Crystal, Symmetry, Theory, Mean bond length at the Zr site for 15-fold coordination [Å], Mean bond length at the Ti site for 15-fold coordination [Å]
Zr3TiMo4Ge4, Pm, DFT-r2SCAN, 3.126, 3.096